DFT results

Q: What does SevenNet-0 (machine-learned potential) give for Cd7 Hg1 Se1 Te7 (space group R3m)?
A: The softest optical mode frequency at q = 0 (negative if unstable) is 12.45 cm-1.

Task: estimate the r²SCAN result for C5 Si2 Ti1 V2 (space group P3m1) (+1% biaxial strain in the (0001) plane).
Answer: cell volume per atom 11 Å³ per atom